Simulation summary

crystal & space group & system & method & remark & result \\
\hline
HfTe & P4/nmm & +3.6% biaxial strain in the (001) plane, other dimensions held & rSCAN & doubtful & mean magnitude of the group velocity on the Fermi surface 2.750 10⁵ m/s \\
monoclinic C16H28CuN2O2 & C2/c & (100)-plane biaxial strain: -1.5% & mBEEF & - & theoretical energy gap 1.45 eV \\